Simulation summary

Compound & Symmetry & System & Method & Result & experimental value \\
\hline
FeRuScZr & No. 216 & - & MACE-MPA-0 (machine-learned potential) & bulk modulus B_0 153 GPa & - \\
Sc5IrNi4 & P4/mmm & (110) surface, 8.8 Å film & vdW-DF2 & average DOS within approximately ±0.2 eV of the Fermi level 0.613 states/eV per atom & - \\
AgCl3Na2 & No. 71 & - & mBEEF & calculated lowest direct bandgap 3.794 eV & - \\
C2La3Si2(100) slab & No. 139 & film 5.7 angstroms in thickness & r²SCAN & mean nearest-neighbour distance 2.158 angstrom; slab thickness between the outermost nuclei 3.762 angstrom; shortest interatomic distance d_min 1.739 angstrom & - \\
AsGaIn4Sb4 & No. 160 & neutral missing Sb atom (v_Sb) (site 2 of 4), 30-atom cell, μ_i = μ_i(pure element) & PET-MAD-S 1.6 (machine-learned potential) & formation enthalpy 2.46 eV & - \\
CrIr3 & No. 221 & substitutional Ta on the Ir site (Ta_Ir), site fraction 1/24 & PBEsol & average DOS within approximately ±0.4 eV of the Fermi level 0.791 states/eV per atom; DOS spin polarization near E_F 31.53 %; net spin magnetic moment per cell 9.571 Bohr magnetons; largest on-site spin moment 1.637 Bohr magnetons & - \\
ClCuIn2Se3 & No. 1 & neutral missing Cl atom (v_Cl), 35-site supercell & r²SCAN & net spin magnetic moment per cell 0.975 Bohr magnetons; largest on-site spin moment 0.184 Bohr magnetons & - \\
Ir10NbZr & No. 12 & - & r²SCAN & average DOS within approximately ±0.4 eV of the Fermi level 0.718 states/eV per atom; G_H 193.5 GPa; Hill-averaged Young's modulus 484.2 GPa; ΔE_mix vs. Cmmm NbIr5 and Cmmm ZrIr5 2.303 meV atom⁻¹; Poisson's ratio (Voigt–Reuss–Hill average) 0.252; v_L (polycrystal) 5.455 km/s & - \\
CSeY2 & No. 194 & substitutional Si on the C site (Si_C), site fraction 1/8 & HSE06 & calculated largest E_g near the Fermi energy 0.230 eV; calculated HOMO-LUMO energy gap ΔE_HL 0.230 eV & - \\
BiBr6CsSr(11-20) slab & No. 149 & film 7.6 angstroms in thickness & PBEsol & CBM depth below vacuum 2.88 eV & - \\
Cl2GeY2 & No. 166 & nanosheet, number of layers: 1 & rVV10 & E_f -1.71 eV/atom & - \\
Cd2SiGeO6 & R3 & - & PBEsol & E_f -1.81 eV/atom & - \\
B2CaPt6 & No. 162 & neutral missing B atom (v_B), 27-site supercell & PBEsol & average DOS within approximately ±0.4 eV of the Fermi level 0.364 states/eV per atom & - \\
WMo2Al & P42/mmc & neutral Mo-on-Al antisite, 32-atom cell & r²SCAN & average DOS within approximately ±0.4 eV of the Fermi level 0.485 states/eV per atom & - \\
Mo4Si3V(101) slab & No. 140 & film 8.6 angstroms in thickness & r²SCAN & γ_surf 2.53 J/m^2 & - \\
antifluorite Li2O & - & - & PBEsol & calculated largest E_g near the Fermi energy 4.892 eV; calculated HOMO-LUMO energy gap ΔE_HL 4.892 eV & band gap = 8.0 eV (single crystal) \\